F/Al(111) at a coverage of 4.8 atoms/nm², recoil ejection of AlF from the surface, kick along the outward normal to the group AlF as a whole with ligands that it shared with its neighbours, which has 8 Al-Al and 1 F-Al bonds to the surface and whose Al lies 4.36 Å below the highest atom, 0.83 nm² cell at 0 K by r²SCAN+rVV10 on r²SCAN geometries (remark: the same calculation in r2SCAN missed its lab check on differences between elements' cohesive energies) → neutral AlF removal energy at frozen geometry 5.30 eV
fluorinated m-HfO2(001) (7.6 bridging F nm⁻²), further modified with 0.9 nm⁻² of O each replaced by 2 F, recoil ejection of HfF4 from the surface, whole-group outward normal kick of HfF4 (shared ligands counted), surface bonds 3 Hf-O + 3 F-Hf, Hf depth 1.70 Å below the highest atom, 1.06 nm² cell at 0 K by RPBE on r²SCAN geometries (remark: not checked against measurements) → neutral HfF4 removal energy at frozen geometry 8.46 eV
clean Si(100)-p(2×2) (buckled dimers) + 5.1 HBr/nm², recoil ejection of SiH2 from the surface, SiH2 recoiling as a unit along the outward normal, bound to the surface by 2 Si–Si bonds, its Si initially 2.05 Å below the uppermost atom, 1.18 nm² supercell at 0 K by RPBE on r²SCAN geometries (remark: the same calculation in r2SCAN missed its lab check on differences between elements' cohesive energies) → neutral SiH2 removal energy at frozen geometry 4.34 eV